Calculated properties

When a neutral Li vacancy defect in WLiRbO4 in I-4 (28-atom cell) is calculated with r²SCAN+rVV10, the net μ_spin per cell is 1 Bohr magnetons and the largest atomic spin magnetic moment is 0.119 Bohr magnetons.